Formula  System  Functional  Remark  Desorption energy of the volatile etch product [eV]
(100) face of β-ZrF4  reaction Zr(acac)2* + 2 F* → Zr vacancy + ZrF2(acac)2(g) at a top Zr atom (originally bonded to 6 F), surface area of 1.54 nm² per cell  rev-vdW-DF2//r2SCAN+rVV10  not checked against measurements; crowded by its periodic images  3.33